Calculated properties

Crystal & System & Theory & Remark & Result \\
\hline
Ta(NtBu)(NEt2)3 adsorbed on amorphous Al2O3 with 7.2 OH per nm² & coverage 0.45 per nm², intact & r2SCAN+rVV10 & one small patch, and a learned potential made the glass; the surface is metastable, as it has a lower form; at best metastable, as a reacted form is lower in r2SCAN+rVV10 & shortest Ta-O bond length between adsorbate and surface 2.31 Å; shortest H-bond distance r(H···N), surface O-H donor 1.61 Å; largest Δr(Ta–N) upon adsorption 0.069 Å; largest Δr(C–N) upon adsorption 0.028 Å; largest adsorption-induced change in C-C bond length 0.011 Å \\
TaCl5 adsorbed on the Mo(110)(2×1)-O surface with O in threefold hollows at 1/2 ML & coverage 0.89 per nm², intact & rev-vdW-DF2 & at best metastable, as a reacted form is lower in r2SCAN+rVV10 & shortest Ta-O bond length between adsorbate and surface 1.98 Å \\